Calculated properties

formula  symmetry  case  theory  remark  result
inward migration of atomic nitrogen at the (100) surface of molybdenum  -  5.0 N/nm² adlayer (4/cell), weakest-bound atom, subsurface ≤ 2.15 Å deep → 2.15–4.3 Å deep, most stable site of each range, rest on the surface  rev-vdW-DF2  not checked against measurements  overall barrier (without zero-point energy) 1.74 eV; zero-point correction to the barrier -0.02 eV; rate prefactor (300 °C) 6.6e+12 s⁻¹
grain boundary diffusion of Bi along the Σ5 (310)[001] symmetric tilt grain boundary in fcc Rh  -  -  RPBE  the same calculation in r2SCAN missed its lab check  migration barrier of the pair of substitutional Bi and a vacancy on Rh sites (along [001]) 1.57 eV; migration barrier of the pair of substitutional Bi and a vacancy on Rh sites (along [1-30]) 1.67 eV
aqueous-phase reaction of NH2O⁻ with SiHF2-SiH3 (Si cluster model) that breaks the Si-Si bond  -  3 extra explicit H2O, [etchant] = 1 M, associative alternative to the lowest pathway found  r2SCAN-D4/SMD//B3LYP-D4  this method missed its lab check; rough, as a constrained structure stands in for a saddle  Gibbs energy barrier at 25 °C (largest rise from the reactants or any minimum reached first) 40.6 kJ/mol
hydroxylated m-HfO2(-111) (2.3 terminal OH and 2.3 μ-OH per nm²)  -  band of the O-H stretch of hydrogen-bonded OH bonded to two Hf (2 modes per cell) at the reacting site before the step O-H* + ZrCl4 → O-ZrCl3* + HCl, 1.3 nm² per periodic cell  GGA-PBEsol  -  mean length of the stretching bonds 1.029 Å
the reaction Al(CH3CH(CH2)CH3)Cl* → AlCl* + CH3CH(CH2)CH3* on Al/Ru-terminated RuAl(110)  -  -  optB88-vdW//rev-vdW-DF2  the same calculation in rev-vdW-DF2 missed its lab check  activation barrier from the adsorbed reactant 0.36 eV
B interstitial at the coincidence-site-lattice interface between B20 CoSi(001) and N-terminated TiN(111)  -  A = 1.15 nm² per solute, coincidence lattice of 6:15 surface meshes, azimuthal rotation 0°, TiN strained by 1.5% and -2.4%  GGA-PBEsol  the same calculation in r2SCAN missed its lab check; an idealized interface, with no sites tried inside the TiN; the interface was relaxed in a higher electronic state  Rice-Wang change in the work of separation per solute atom (negative if embrittling) (solute on the TiN fracture surface) -1.76 eV
HfZrO4  Pc  S on O's site, polar orthorhombic phase, Hf and Zr in alternate (001) planes, charge -1, spin 1/2, on the O site with 1 Hf and 2 Zr at a mean 2.11 Å, about C1 symmetry, nucleus: Zr with 6 O at 2.10 to 2.38 Å and 1 S at 2.37 Å, with the most spin  PBEsol on HSE06 geometries  hardly checked against measurements for such a metal; the orbital term is left out, and may be large; the isotropic part lacks core polarization  axial ⁹¹Zr hyperfine coupling b (A∥ = a + 2b) 9.67 MHz
4H-SiC  -  complex formed by a substitutional vanadium impurity at the Si site and a substitutional P impurity at the Si site, 4H polytype, charge +1, spin 1/2, on the quasi-cubic site of Si and the quasi-cubic site of Si, about C1 symmetry, nucleus: V with 4 C at 1.95 to 2.00 Å, part of the defect and with the most spin  HSE06  -  net spin on the atom (in its Voronoi cell) 1.019 electrons; net s spin on the atom (in its PAW sphere) 0.009 electrons; net d spin on the atom (in its PAW sphere) 0.992 electrons
GaP  No. 216  hydrogen interstitial at the P-core 30-degree Shockley partial, Burgers vector 1/6⟨112⟩, line along ⟨110⟩, glide plane (111), core structure: glide set, with its core atoms paired along the line, one defect per 15.4 Å of line  r²SCAN  not checked against measurements  transition level above the bulk valence band (+1/-1, in the bulk) 1.03 eV
gas-phase oxidative addition IrCp + NH3 → IrH(NH2)Cp  -  -  r2SCAN-D4//ωB97X-D3(BJ)  the same calculation in ωB97M-V missed its lab check on transition metals' reaction enthalpies; strong spin-orbit coupling is left out  reaction enthalpy at 298 K -307.0 kJ/mol
perovskite (BaTiO3)_8 containing 4 Ba-site Na and 4 Ti-site Ta  -  SQS (one configuration), zero-stress relaxation, monoclinic Cc, pseudocubic a ≤ b ≤ c, single domain at 0 K, constant strain (clamped)  GGA-PBEsol  the same calculation in r2SCAN+rVV10 missed its lab check; the cell is polar, so this may be a frozen ferroelectric's response  mean static permittivity 115; static permittivity along a 126; static permittivity along b 109; static permittivity along c 109
silicon in place of an niobium atom in amorphous Ni60Nb40  -  mean value over the sites sampled  r²SCAN  not checked against measurements; a learned potential made the glass; only 2 sites gave a value  substitution energy (against bulk Si and bulk Nb) -0.48 eV
rutile TiO2  -  (101)-oriented film, in-plane lattice fixed to that of SnO2, space group P1, axes as in undistorted rutile, single-domain state at 0 K, strain held fixed  r2SCAN+rVV10 with PBEsol's Born charges and ε∞  this method missed its lab check; functionals disagree on how polar it is; the cell is polar, so this may be a frozen ferroelectric's response; r2SCAN+rVV10 missed a lab check of how strain shifts anatase's soft mode; undoped rutile TiO2 comes out much too soft  polarization induced by 1 MV/cm (normal to the film, in the softer sense) 11.14 μC/cm²; energy density stored at 1 MV/cm (normal to the film, in the softer sense) 5.67 J/cm³
a-InGaZnO (In:Ga:Zn = 1:4:1)  -  O vacancy with one H 2.3 Å away (charge 0; as H on metal; the missing O was bonded to 1 In and 2 Ga; the metals nearest to the vacant site are Ga at 1.7 Å, Ga at 2.0 Å, In at 2.2 Å, Zn at 3.1 Å and Ga at 3.2 Å)  HSE06  not checked against measurements; a learned potential made the glass  energy relative to the mean of the two neighbouring charge states (positive if this form is never stable) 1.26 eV
dissociation of aqueous [WO2(C2H4O2)2(OH)2] into H⁺ and [WO2(C2H3O2)2(OH)(H2O)]⁻  -  ligand, in any protonation state: acetate  ωB97M-V/SMD//B3LYP-D4 with 12 explicit outer waters  this method missed its lab check; the method's mean absolute error on like measurements is 1.6 log units  pKa at 25 °C -0.9; standard Gibbs energy of reaction at 25 °C -5.1 kJ/mol
aqueous cleavage of the Si-H bond of SiH-H on an edge of a ten-atom cage cut from silicon and capped with H, as on a (100) face (a cluster model of silicon) by HF with H3O⁺  -  adduct-free direct pathway, 1 M etchant as a preformed complex, 3 added explicit waters  r2SCAN-D4/SMD//B3LYP-D4  this method missed its lab check  Gibbs energy of the reactant complex relative to the separated reactants (25 °C) 34.1 kJ/mol; Gibbs energy of the transition state relative to the separated reactants (Si-F forms, Si-H breaks and 3 H transfers, 25 °C) 91.7 kJ/mol; Gibbs energy of the product complex relative to the separated reactants (25 °C) -32.0 kJ/mol
rhenium in place of an tungsten atom in amorphous Ni55W45  -  mean value over the sites sampled  RPBE on r2SCAN geometries  not checked against measurements; a learned potential made the glass; only 1 site gave a value  substitution energy (against bulk Re and bulk W) -0.05 eV
bare β-Si3N4(0001)  -  surface N atom (bonded to 2 Si, and to Al of the adsorbate; 0.3 Å below the adsorbate-free surface's top heavy atom) beside intact adsorbed AlMe2(OiPr), coverage 0.67 per nm²  HSE06 ΔSCF on r2SCAN+rVV10 geometries  its lab check passed, but had no case like this; the surface is metastable, as it has a lower form; at best metastable, as a reacted form is lower  core-level N 1s binding energy (from the vacuum level of the adsorbate-free surface, calibrated to one measured line) 402.77 eV; core-level N 1s binding-energy shift (relative to the substrate's own line) 0.12 eV
GaN(0001) with 75% of the surface Ga atoms terminated by NH2 and 25% by NH3, after adsorption of 7.6 HF/nm²  -  1.05 nm² slab cell  r2SCAN+rVV10  the polar slab has an unscreened field  mean Bader charge (added F bonded to 1 Ga) -0.78 e; mean F-Ga bond length (added F bonded to 1 Ga) 1.810 Å
interstitial H near the interface of amorphous Al2O3 on SnO(001)  -  0.2 Å into SnO from interface 1, bonded to 1 O in charge state +1 and to 1 Sn in charge state -1  HSE06+D3(BJ)  one site in one model  net spin moment (charge state +1) 0.00 μB; length of the H atom's shortest bond, to O (charge state +1) 0.978 Å; intrinsic atomic orbital (IAO) charge of the H atom (charge state +1) 0.38 e
N2 adsorbed on Al-terminated Ni2Al3(10-11)  -  -  RPBE//rev-vdW-DF2  the same calculation in rev-vdW-DF2 missed its lab check  adsorption energy (negative if bound) -0.41 eV; formation energy (against NH3(g) and H2(g)) 1.20 eV
a-HfO2/a-In2O3 stack  -  O atom (bonded to 1 O at 1.45 Å, 1 Hf at 2.11 Å and 1 In at 2.17 Å; 4.5 Å from the defect's centre; 0.2 Å into the amorphous In2O3 from the interface) at Al on In's site with added H (charge +3; 4.1 Å into the amorphous In2O3 from the interface) in a stack  HSE06 ΔSCF  atoms' shifts narrowly missed their lab check; one small model of the interface; includes a wider rearrangement of the stack  core-level O 1s binding-energy shift (relative to the same atom without the defect) 3.24 eV
HF-treated Al2O3(1-102) (alpha phase, bare before treatment, 0.8 molecules adsorbed per nm²)  -  1.22 nm² slab cell  HSE06//r2SCAN+rVV10  -  shift of the vacuum level from the unmodified surface (against the potential deep in the slab) 0.30 eV
H_i near the a-Al2O3/1L-MoS2 interface  -  0.4 Å into the monolayer MoS2 from interface 2, bonded to 1 S at charge +1, bonded to 1 S at charge -1  HSE06+D3(BJ)  one site in one model; this method missed its lab check  isotropic Mo-95 hyperfine coupling of the atom with the most spin (charge state 0) 43.5 MHz
gas-phase ligand exchange Al(CH3CH(CH3)O)(CH3)2 + SiCl(CH3)3 → Al(CH3CH(CH3)O)(CH3)Cl + Si(CH3)4  -  -  ωB97M-V//ωB97X-D3(BJ)  -  Eckart tunneling factor at the highest transition state (100 °C) 1; Eckart tunneling factor at the highest transition state (200 °C) 1; Eckart tunneling factor at the highest transition state (300 °C) 1; Eckart tunneling factor at the highest transition state (400 °C) 1
α-cristobalite SiO2(101) with a surface OCH3 density of 4.9 nm⁻²  -  etch step (*O)3Si(OCH3) + HF(g) → (*O)3SiF + CH3OH(g) (HF replacing OCH3), A_cell = 1.63 nm²  rev-vdW-DF2//r2SCAN+rVV10  r2SCAN+rVV10 missed its lab check on barriers  activation barrier (from the adsorbed state) 1.13 eV; transition-state energy (relative to the separated reactants) 0.66 eV; reverse barrier (from the adsorbed products) 1.27 eV
vitreous ZnSnO3  -  reaction Sn-O + NH3 → Sn-NH2 + H-O of one molecule with one Sn-O bond, attack at Sn in 6-fold O coordination, breaking a typical 2.06 Å bond to O, which has 2 Zn and 2 Sn nearest neighbors and bond angles of 91°, 98° and 104° with that bond  PBE0-D3(BJ) on r2SCAN+rVV10 geometries  a learned potential made the glass; the attacked bond doesn't fully break  computed gap of the cell at Γ (at the transition state) 3.19 eV; computed gap of the cell at Γ (in the product) 3.21 eV
(NH2 + H)/Si(100)-(2×1) (one pair per dimer, all NH2 on one side of the row)  -  surface Si atom (bonded to 3 Si, and to Ru of the adsorbate; 4.4 Å below the adsorbate-free surface's top heavy atom) beside reacted RuO4 (split into ORu (on Si) and 3 × O (on Si)), coverage 0.85 × 10¹⁴ cm⁻²  r2SCAN on r2SCAN+rVV10 geometries  other products may be lower  Bader charge of Si (ground state) 0.07 e; Bader charge of Si (with the core hole, counting its charge) -1.18 e
MgO/BeO superlattice (rock salt, (111) orientation)  -  1/1 superlattice, fully relaxed, space group R3, pseudocubic axes with a ≤ b ≤ c  PBEsol on r2SCAN+rVV10 geometries  not checked against measurements; the rock-salt cell is probably only metastable; the structure is a saddle, not a minimum  mean Born effective charge of Mg along a 2.00 e; mean Born effective charge of Mg along b 2.00 e; mean Born effective charge of Mg along c 2.00 e; mean Born effective charge of Be along a 2.07 e; mean Born effective charge of Be along b 2.07 e; mean Born effective charge of Be along c 2.07 e
monoclinic (P21/c) HfO2 with Be on 3.12% of the cation sites and compensating vacancies on 1.56% of the O sites  -  clamped to the polar phase's (111) plane at 0% biaxial strain, in its own lowest orientation, one quasi-random Hf31BeO63 cell  HSE06 on r2SCAN+rVV10 geometries  not checked against measurements; the monoclinic phase is strongly distorted  computed band gap (counting any defect levels) 5.7 eV
m-phase HfO2(010) film between TiN(001) contacts with 7.5 added oxygen atoms per square nanometer  -  O atom (bonded to 3 Hf at 2.03 to 2.08 Å; 0.2 Å from the defect's centre; 4.2 Å into the monoclinic HfO2(010) from the electrode's outer plane) at an O vacancy (4.1 Å into the monoclinic HfO2(010) from the electrode's outer plane) in a stack  LAK ΔSCF on r2SCAN geometries  atoms' shifts narrowly missed their lab check; one small model of the interface; includes a wider rearrangement of the stack; atoms move off their sites; the defect has rebonded away from its first site; a lower structure may be missing  core-level O 1s binding-energy shift (relative to the same atom without the defect) 0.87 eV
a-InGaZnO (In:Ga:Zn = 10:1:1)  -  O atom (bonded to 4 In; 3.20 Å from the defect) at interstitial H (charge -1; as H on metal; nearest metals In at 1.8 Å, Zn at 2.2 Å, In at 2.8 Å, In at 3.2 Å and In at 3.2 Å)  LAK on r2SCAN geometries  such values missed their lab check; a learned potential made the glass; usually not the lowest form at this charge; includes a lasting rearrangement of the glass  quadrupole coupling C_Q of ¹⁷O 1.19 MHz